Calculated properties

K2ZnTe2 (space group #139)
functional: DFT (r2SCAN)
enthalpy of formation: -0.87 eV atom⁻¹

Ba11Ta4V4O31 (space group #166)
functional: DFT (r2SCAN)
enthalpy of formation: -3.23 eV atom⁻¹

Tl2MnCrCl6 (space group #14)
functional: r²SCAN+U
enthalpy of formation: -1.37 eV atom⁻¹

RbBiFe2O5 (space group #13)
functional: r²SCAN+rVV10
enthalpy of formation: -1.68 eV atom⁻¹

Ba4Al3Si5 (space group #187)
functional: DFT (r2SCAN)
enthalpy of formation: -0.46 eV atom⁻¹

CsBiHf2O6 (space group #160)
functional: r²SCAN+rVV10
enthalpy of formation: -2.85 eV atom⁻¹

TlPdNb2O8 (space group P-1)
functional: DFT (r2SCAN)
enthalpy of formation: -1.88 eV atom⁻¹

KCuFe2S4 (space group #7)
functional: DFT (r2SCAN)
enthalpy of formation: -0.69 eV atom⁻¹

Sc3Mg2NiPb3 (space group #193)
functional: DFT (r2SCAN)
enthalpy of formation: -0.36 eV atom⁻¹

SiH3Br (space group #36)
functional: rev-vdW-DF2
enthalpy of formation: -0.20 eV atom⁻¹

LiCoVO4 (space group Imma)
functional: r²SCAN+U
enthalpy of formation: -2.14 eV atom⁻¹

KLu2F7 (space group Cmmm)
functional: DFT (r2SCAN)
enthalpy of formation: -4.13 eV atom⁻¹

LiCu2As2 (space group #139)
functional: r²SCAN+rVV10
enthalpy of formation: -0.23 eV atom⁻¹

CoHf3Te6 (space group #148)
functional: DFT (r2SCAN)
enthalpy of formation: -0.80 eV atom⁻¹

W2HI2Br3 (space group #12)
functional: r²SCAN+U+rVV10
enthalpy of formation: -0.32 eV atom⁻¹

KAgZnTe2 (space group #67)
functional: r²SCAN+rVV10
enthalpy of formation: -0.65 eV atom⁻¹